Simulation summary

compound; space group; functional; undoped carriers of each sign (600 K) [per cm³]; undoped carriers of each sign (900 K) [per cm³]
SbSiTe3; #148; HSE06 with spin–orbit coupling; 2.8e+16; 6e+17